Computed values

U2Os3Ir in P63/mmc
functional: DFT (r2SCAN)
net magnetic moment: 0.6 μB/atom

tetragonal BaFe₂As₂ in I4/mmm
functional: DFT (r2SCAN)
net magnetic moment: 0.0 μB/atom

monoclinic Sr₂CoPd₂Si in C2/m
functional: DFT (r2SCAN)
net magnetic moment: 0.0 μB/atom

TiIn2Ge in P21
functional: DFT (r2SCAN)
net magnetic moment: 0.0 μB/atom